Computed values

Compound & Space group & Case & Functional & Γ-point frequency of the computational cell's topmost phonon branch [cm^-1] & Strain energy [meV per atom] & Mean in-plane normal stress in the tension-positive convention [GPa] \\
\hline
tantalum pentoxide (Ta$_{2}$O$_{5}$) & Pmmn & ε$_{biax}$ = +0.8% in the (100) plane & DFT-r2SCAN & 986.6 & 2.033 & 2.900 \\